First-principles data

The W interstitial in ordered InAs₀.₂₅P₀.₇₅ [P-43m] (atomically ordered alloy) was studied in DD-RSH-CAM (remark: a lower state may be missing; spin-orbit coupling matters here, and is left out; less sure for a partly filled d or f shell; this method missed its lab check), where its (3+/2+) triple donor level above the valence band equals 0.36 eV, its (3+/2+) triple donor level below the conduction band equals 0.82 eV, its (2+/1+) double donor level above the valence band equals 0.71 eV and its (2+/1+) double donor level below the conduction band equals 0.46 eV.